Q: What does HSE06 ΔSCF on r2SCAN+rVV10 geometries give for a surface In atom (bonded to 3 As, and to Cl of the adsorbate; 0.3 Å below the adsorbate-free surface's top heavy atom) beside the adsorbed product of the step MoO2Cl2 → MoO2Cl* + Cl* on bare InAs(110) (coverage 0.64 per nm²) (remark: its lab check passed, but had no case like this; the product may have lower forms)?
A: The core-level In 3d5/2 binding-energy shift (relative to the substrate's own line) is 0.21 eV.

Q: What does r2SCAN ΔSCF on r2SCAN+rVV10 geometries give for a surface In atom (bonded to 3 P, and to O of the adsorbate; 0.5 Å below the adsorbate-free surface's top heavy atom; one of 2 alike) beside intact adsorbed MoO2Cl2 on clean InP(110) (coverage 0.68 × 10¹⁴ cm⁻²) (remark: its lab check passed, but had no case like this)?
A: The core-level In 3d5/2 binding-energy shift (relative to the substrate's own line) is 0.06 eV, the initial-state part of the In 3d5/2 shift (relative to the substrate's own line) is -0.16 eV and the final-state (screening) part of the In 3d5/2 shift (relative to the substrate's own line) is 0.22 eV.

Task: estimate the PBEsol ΔSCF on r2SCAN+rVV10 geometries result for an In atom (bonded to 3 Cl, and to O of the surface) of intact adsorbed InCl3 on SiO2(101) (α-cristobalite, OSiMe3: 2.4 nm⁻², OH: 2.4 nm⁻²) (coverage 0.61 × 10¹⁴ cm⁻²) (remark: not checked against measurements; one of several forms of this termination).
Answer: core-level In 3d5/2 binding-energy shift (relative to In bonded to 3 Cl in gaseous InCl3) -2.25 eV